formula	space group	case	method	remark	defect formation energy [eV]
LaAlGe (lanthanum aluminum germanide)	I4_1md	neutral antisite germanium on the aluminum sublattice (Ge_{Al}), 30-atom cell, from the pure elements	DFT (PBE)	-	0.27
In2Ga2AlN5	R3m	neutral gallium-site vacancy (V_{Ga}) (site 2 of 2), 40-atom cell, from the pure elements	DFT-LDA	-	5.06
In4TeSe2S	P3m1	neutral Se-on-In antisite (site 3 of 4), 32-atom cell, from the pure elements	WC	doubtful: it includes the strain energy of another functional's geometry	1.22
LiMnAs	P4/nmm	neutral antisite lithium on the arsenic sublattice (Li_{As}), 24-atom cell, from the pure elements	SevenNet-0 (machine-learned potential)	-	2.47
NbWTe4	P-6m2	neutral interstitial niobium (Nb_{i}), 24-atom cell, from the pure elements	MACE-MPA-0 (machine-learned potential)	doubtful: it includes the strain energy of another functional's geometry	1.45
ordered InSe0.625S0.375	Pm	neutral selenium-site vacancy (V_{Se}) (site 1 of 5), 32-atom cell, from the pure elements	r2SCAN+D3(BJ)-ATM	doubtful: it includes the strain energy of another functional's geometry	2.63
Sr2ZrTiO6	I4/m	neutral oxygen-site vacancy (V_{O}) (site 2 of 2), 40-atom cell, from the pure elements	DFT (PBEsol)	-	6.18
Cd2ZnS3	Imm2	neutral Cd vacancy, 30-atom cell, from the pure elements	vdW-DF-cx	doubtful: it includes the strain energy of another functional's geometry	3.95